Simulation summary

Calculations on OPbS (P4/nmm) with PBE+D3(BJ) yield a volume of 17.4 A^3/atom.